Task: estimate the DFT (r2SCAN) result for ZnCm6Si2S14 (P3).
Answer: field gradient Vzz (Zn) 0.26 ×10²¹ V/m², field gradient's asymmetry (Zn) 0.00, quadrupole coupling size (Zn) 0.779 MHz and highest NQR line (Zn) 0.234 MHz

Q: What does DFT (r2SCAN) give for tetragonal NbAl (#123)?
A: The field gradient Vzz (Nb) is 5.74 ×10²¹ V/m², the field gradient's asymmetry (Nb) is 0.00, the quadrupole coupling size (Nb) is 44.4 MHz, the highest NQR line (Nb) is 7.40 MHz, the field gradient Vzz (Al) is -2.65 ×10²¹ V/m² and the field gradient's asymmetry (Al) is 0.00.

Task: estimate the r2SCAN+rVV10 result for orthorhombic CuInZrTeSe₂ (#63).
Answer: field gradient Vzz (Te) -8.08 ×10²¹ V/m², field gradient's asymmetry (Te) 0.76, field gradient Vzz (Se) 5.65 ×10²¹ V/m² and field gradient's asymmetry (Se) 0.00

Q: What does r2SCAN+U give for tetragonal MnGaMoO₆ (#102)?
A: The field gradient Vzz (Mn) is -2.66 ×10²¹ V/m², the field gradient's asymmetry (Mn) is 0.65, the quadrupole coupling size (Mn) is 21.2 MHz, the highest NQR line (Mn) is 5.95 MHz, the field gradient Vzz (Ga) is 1.48 ×10²¹ V/m² and the field gradient's asymmetry (Ga) is 0.93.